DFT results

Calculations on PbSnAg₆Ba₂ in No. 38 with hybrid DFT (HSE06) (remark: doubtful: the cell and its end members may not have kept one structure) yield an energy of mixing from BaAg3Sn and BaAg3Pb in the I4mm structure of -0.931 meV/atom.